{"compound": "Al(111)/rhombohedral trifluoride-structured AlF3(01−12) stack", "method": "r2SCAN+rVV10 with HSE06 band edges", "n-type Schottky barrier height [eV]": 2.44}
{"compound": "rhombohedral PtTe(0001) contact to cubic SrCl2(110)", "method": "r2SCAN+rVV10 with HSE06 band edges", "remark": "this method failed a lab check: a barrier's change between two metals on one substrate", "n-type Schottky barrier height [eV]": 4.06, "p-type Schottky barrier height [eV]": 2.59}
{"compound": "fcc Au(110) contact to cubic Rb2O(110), coincidence cell 3", "method": "r2SCAN+rVV10 with HSE06 band edges", "remark": "this method failed a lab check: a barrier's change between two metals on one substrate", "n-type Schottky barrier height [eV]": 2.11, "p-type Schottky barrier height [eV]": 0.632}
{"compound": "Im-3m K(111) on P63/mmc Na3As(0001)", "method": "r2SCAN+rVV10 with HSE06 band edges", "remark": "this method failed a lab check: a barrier's change between two metals on one substrate", "n-type Schottky barrier height [eV]": -0.365, "p-type Schottky barrier height [eV]": 1.08}
{"compound": "tetragonal Sr2Nb5O9(001) contact to tetragonal SrO2(001)", "method": "r2SCAN+rVV10 with HSE06 band edges", "remark": "this method failed a lab check: a barrier's change between two metals on one substrate", "n-type Schottky barrier height [eV]": 3.22, "p-type Schottky barrier height [eV]": 1.49}
{"compound": "Ta on top of In2AsP(001)", "method": "r2SCAN with HSE06 band edges", "remark": "this method failed a lab check: a barrier's change between two contacts on one III–V crystal; this method failed a lab check: a barrier's change between two nitrides or other such compounds on Si or Ge", "n-type Schottky barrier height [eV]": -0.0181, "p-type Schottky barrier height [eV]": 0.769}
{"compound": "NiGe on top of CdS(10-10)", "method": "r2SCAN with HSE06 band edges", "remark": "this method failed a lab check: a barrier's change between two contacts on one III–V crystal; this method failed a lab check: a barrier's change between two nitrides or other such compounds on Si or Ge", "n-type Schottky barrier height [eV]": 0.377, "p-type Schottky barrier height [eV]": 1.79}
{"compound": "δ-NbN(100) contact to cubic Si(100)", "method": "r2SCAN+rVV10 with HSE06 band edges", "remark": "this method failed a lab check: a barrier's change between two metals on one substrate", "n-type Schottky barrier height [eV]": 1.03, "p-type Schottky barrier height [eV]": 0.0869}